Calculated properties

| Formula | System | Method | Remark | net spin moment, q = 0 [μ_B] | d(As–As), shortest bond of the As atom, q = 0 [angstrom] | Atomic charge of As in the intrinsic atomic orbital basis, charge state 0 [e] |
|---|---|---|---|---|---|---|
| HfO2/GaAs(110) with As_Ga near the interface | 4.9 Å into GaAs from interface 2, lower (110) face of GaAs against HfO2, site bonded to 4 As | HSE06 hybrid DFT | one site in one model | 0.00 | 2.535 | 0.17 |